Compound, Symmetry, Case, Functional, Remark, Result
2H-WS2, P63/mmc, interstitial Mg, r2SCAN+rVV10 with HSE06 band edges, a further charge may be stable; a lower state may be missing, most positive stable charge state 2 e; lower end of the stable charge-state range 0.00 e
boron nitride (BN), "P6_3mc, #186", IDB*-type inversion domain boundary on the (11-20) plane, r²SCAN, not checked against measurements, fault energy per unit area 926 mJ/m²
amorphous In-Ga-Zn oxide (In:Ga:Zn = 2:1:2), -, "O atom (bonded to 1 In and 2 Zn; to 1 In and 3 Zn without the defect; 2.96 Å from the defect) at an O vacancy (charge +2; the missing O was bonded to 1 In and 3 Zn; nearest metals Zn at 1.8 Å, Zn at 2.7 Å, In at 3.1 Å, Zn at 3.5 Å and Ga at 3.6 Å)", r²SCAN, such values missed their lab check; a learned potential made the glass; includes a lasting rearrangement of the glass, NQCC C_Q for ¹⁷O 4.45 MHz; electric-field-gradient (EFG) asymmetry η 0.18
gaseous TaO2(OH), -, name: hydroxodioxotantalum, binary-encounter-Bethe (BEB) theory on Hartree-Fock orbitals with an ωB97M-V threshold, not checked against measurements; Hartree-Fock's electronic state may differ from DFT's, total cross section for ionization by electron impact at 12 eV 0.131 Å²; total cross section for ionization by electron impact at 15 eV 0.758 Å²; total cross section for ionization by electron impact at 20 eV 2.55 Å²; total cross section for ionization by electron impact at 30 eV 5.18 Å²; total cross section for ionization by electron impact at 50 eV 7.60 Å²; total cross section for ionization by electron impact at 70 eV 8.45 Å²
wurtzite GaN with 18.8% Zn on the cation sublattice compensated by V_N on 6.25% of N sites, -, "stress-free, one quasi-random Ga39Zn9N45 cell", r2SCAN+rVV10, -, mean Born effective charge of gallium at right angles to the c axis 2.60 e; mean BEC of Ga along c 2.68 e; mean Born effective charge of zinc at right angles to the c axis 1.64 e; mean BEC of Zn along c 1.93 e; mean Born effective charge of nitrogen at right angles to the c axis -2.58 e; mean BEC of N along c -2.70 e
sudburyite (PdSb), P63/mmc, r2SCAN structure, LAK, -, "resistivity–mean free path product for transport along a, constant-λ approximation 10.6 ×10⁻¹⁶ Ω m²; c-axis ρ₀λ figure of merit in the constant-mean-free-path approximation 10.2 ×10⁻¹⁶ Ω m²; resistivity × mean free path (constant MFP, based on direction-averaged conductivity) 10.5 ×10⁻¹⁶ Ω m²"
[Fe(C4H4O5)(H2O)4]⁺(aq), -, "octahedral, sextet, ligand bound by 1 alcohol O and 1 carboxyl O, protonated at carboxyl O; ligand, in any protonation state: L-malate", ωB97M-V/SMD//B3LYP-D4 with no outer waters, -, HOMO level -9.813 eV; E_LUMO (possibly a diffuse state) -1.133 eV; ΔE_solv (continuum model) -420.5 kJ/mol; dipole moment (origin at the center of mass) 20.21 D
gaseous MoCp(OMe)2, -, name: (cyclopentadienyl)dimethoxomolybdenum, ωB97M-V//ωB97X-D3(BJ), spin-contaminated, Mo 4d AO contribution to the ionized MO (vertical ionization) 71 %; O 2p AO contribution to the ionized MO (vertical ionization) 15 %; C 2p AO contribution to the ionized MO (vertical ionization) 8 %; root-mean-square (RMS) radius of the orbital from which the electron is removed in vertical ionization 1.5 angstrom
reaction MnI(CO)⁺(g) → Mn(CO)⁺(g) + I(g), -, -, ωB97M-V//ωB97X-D3(BJ), not checked against measurements, fragmentation energy at 0 K 2.67 eV
the gas-phase reaction HfFCl3 → HfCl3 + F, -, -, a collision-limit estimate on r2SCAN-D4//PBE0-D3(BJ), not checked against measurements, upper limit of log10 k∞ (k∞ in s⁻¹) at 200 °C -55.8; upper limit of log10 k∞ (k∞ in s⁻¹) at 300 °C -43.1; upper limit of log10 k∞ (k∞ in s⁻¹) at 400 °C -34.3
gaseous WCl5(OiPr)⁺, -, "doublet, cation of: pentachloro(isopropoxo)tungsten", ωB97X-D3(BJ), the ion is at best metastable, ZPE 2.889 eV
activated complex of the bimolecular gas-phase abstraction in which TaF5 and SiCl3 react to form TaF4 and SiCl3F, -, doublet path, ωB97X-D3(BJ), -, magnitude of the imaginary vibrational frequency 139 cm⁻¹; tantalum–silicon interatomic distance for the additional bond joining the reactants 2.78 angstrom; Ta-Si Mayer bond order (extra bond between the reactants) 0.41; Hirshfeld charge of the first reactant fragment -0.12 e; net unpaired spin population on the atoms from the first reactant 0.46
reaction Ta(HN(CH3)2)(N(CH3)2)N* → Ta(N(CH3)2)N* + HN(CH3)2* on N-terminated ε-TaN(10-11), -, -, optB88-vdW//rev-vdW-DF2, the same calculation in rev-vdW-DF2 missed its lab check, activation energy from the adsorbed reactant 1.30 eV
"aqueous SiF3-OSi(OH)3 + HF + H3O⁺ reaction (Si–O cleavage, SiO2 cluster model)", -, "3 further explicit waters, etchant at 1 mol/L, its parts already together, associative path", ωB97M-V/SMD//B3LYP-D4, this method missed its lab check, "contribution of the gas-phase electronic energy to Δ‡G at T = 25 °C 30.0 kJ/mol; solvation contribution to the Gibbs free energy of activation (implicit solvent, 25 °C) -72.4 kJ/mol; ΔZPE term of the free-energy barrier ΔG‡ at 25 °C 19.9 kJ/mol; thermal enthalpy correction to ΔG‡ (excluding ZPE) at 25 °C -3.2 kJ/mol; −TΔS‡ at 25 °C 64.6 kJ/mol"
clean NiO(100), -, "reaction Ni(acac)2* + 2 H* (on O) → Ni vacancy holding 2 H + Ni(acac)2(g) at a top Ni atom (originally bonded to 5 O), 1.38 nm² cell", rev-vdW-DF2//r2SCAN+rVV10, not checked against measurements; another spin state is close in energy; crowded by its periodic images, E_des of the etch product 1.48 eV
complex of one oxygen vacancy and 2 fluorine atoms near the a-HfO2/a-InGaZnO4 interface, -, 2.4 Å into the amorphous InGaZnO4 from interface 1, HISS, one site in one model; shallow levels aren't counted; includes a wider rearrangement of the stack, stable charge q between the valence and conduction band edges of a-InGaZnO4 0.00 e
reaction Ru(Me-amd)* + H* → Ru* + HMe-amd* on Ru(10-11), -, "HMe-amd: N,N'-dimethylacetamidine, Me-amd: N,N'-dimethylacetamidinate", r2SCAN+rVV10//rev-vdW-DF2, "the same calculation in rev-vdW-DF2 missed its lab check; the saddle is only one stage's, and another may be higher; DFT didn't follow the whole path", reaction barrier referenced to the separately adsorbed reactants 1.75 eV
solid Cu2(C10H17N2)2 (C10H17N2 has SMILES CC1(C)CC2CC(C)(C)[N-]C2=N1), -, "molecular crystal, space group Pbca, 4 formula units per primitive cell", r2SCAN+rVV10//rev-vdW-DF2, the same calculation in rev-vdW-DF2 missed its lab check on differences between like compounds; melting and decomposition are ignored, log10(p_vap/Pa) at 25 °C -10.7; log10(p_vap/Pa) at 200 °C -0.5; log10(p_vap/Pa) at 250 °C 1.1; log10(p_vap/Pa) at 300 °C 2.5; temperature at which the vapour pressure of the solid reaches 1 Torr 559 K
gas-phase reaction SnCl3Br → SnCl2Br + Cl, -, -, a collision-limit estimate on r2SCAN-D4//PBE0-D3(BJ), not checked against measurements, upper limit of log10 k∞ (k∞ in s⁻¹) at 200 °C -19.6; upper limit of log10 k∞ (k∞ in s⁻¹) at 300 °C -13.1; upper limit of log10 k∞ (k∞ in s⁻¹) at 400 °C -8.6
ZrO2 in the tetragonal P42/nmc structure with La replacing 3.12% of the cations and F replacing 1.56% of the anions, -, "stress-free, one quasi-random Zr31LaO63F cell", HSE06, the same calculation in r2SCAN+rVV10 missed its lab check, direction-averaged clamped-strain static permittivity 55.4; lowest principal static dielectric constant at constant strain 19.2; intermediate principal static dielectric constant at constant strain 71.6; highest principal component of the static clamped-strain permittivity 75.5
"hydroxylated m-ZrO2(-111), bridging OH coverage 4.5 nm⁻²", -, "reaction O-H* + SiMe2(NMe2)2 → O-SiMe2(NMe2)* + HNMe2 (SiMe2(NMe2)2 = bis(dimethylamino)dimethylsilane), 1.33 nm² cell", ωB97M-V//r2SCAN+rVV10, r2SCAN+rVV10 missed its lab check on barriers; includes a rearrangement of the surface, activation barrier from the adsorbed state 1.16 eV
CH3C(CH2)C(CH2)CH2 adsorbed on Al-terminated RuAl(100), -, -, optB88-vdW//rev-vdW-DF2, the same calculation in rev-vdW-DF2 missed its lab check, E_form using CH4 gas and H2 gas as references 4.13 eV
gaseous VS, -, name: vanadium monosulfide, ωB97X-D3(BJ), -, V–S distance 2.033 angstrom
MoCp adsorbed on Mo(321), -, -, r2SCAN+rVV10//rev-vdW-DF2, the same calculation in rev-vdW-DF2 missed its lab check, "ΔEf (vs. Mo(s), CH4(g), H2(g)) 4.27 eV"